At the DFT-r2SCAN level, the point defect Bi_{Zr} in zircon-type ZrSiO4 shows a Bader charge of the Bi atom (defect charge +1) of 2.77 e, a Bader charge of the Bi atom (defect charge 0) of 2.43 e and a Bader charge of the Bi atom (defect charge -1) of 2.16 e.
According to DFT-r2SCAN, the point defect Bi_{Zn} in Ga1 In1 O4 Zn1 (R3m, rhombohedral) has a Bader charge of the Bi atom (defect charge +3) of 2.47 e, a Bader charge of the Bi atom (defect charge +2) of 2.15 e and a Bader charge of the Bi atom (defect charge +1) of 1.93 e.
According to DFT-r2SCAN, Bi on Hf's site in HfO2 (Pca21) has a Bader charge of the Bi atom (defect charge +1) of 2.63 e and a Bader charge of the Bi atom (defect charge -1) of 2.04 e.